clean RuAl(110), surface Ru atom (bonded to H, 6 Al and 4 Ru, and to C and Al of the adsorbate; 0.2 Å above the adsorbate-free surface's top heavy atom) beside intact adsorbed AlEt3, coverage 1.00 per nm² by r2SCAN+rVV10 => bond length Ru-Al (to the adsorbate) 2.67 Å